{"compound": "Na6WP4", "space_group": "P63mc", "system": "neutral missing W atom, W-rich limit", "method": "r²SCAN", "remark": "ends as P on W's site beside a vacancy of P", "defect formation enthalpy ΔHf [eV]": 2.19}